According to r²SCAN on HSE06 geometries, N on O's site next to Ta on Hf's site in HfO2 (space group Pca21) (charge +1, spin 1/2, on the O site with 3 Hf at a mean 2.10 Å, about C1 symmetry) (remark: the electron may be partly the host's own) has a total hafnium spin population of -0.01 electrons, a total nitrogen spin population of 0.81 electrons, a total oxygen spin population of 0.22 electrons and a total tantalum spin population of -0.01 electrons. According to DD-PBE0 on HSE06 geometries, S on O's site in HfZrO4 (space group Pc) (polar orthorhombic phase, Hf and Zr in alternate (001) planes, charge +1, spin 1/2, on the O site with 2 Hf and 1 Zr at a mean 2.11 Å, about C1 symmetry) (remark: this charge is never the stable one) has a total hafnium spin population of 0.00 electrons, a total oxygen spin population of 0.37 electrons, a total sulfur spin population of 0.64 electrons and a total zirconium spin population of -0.01 electrons.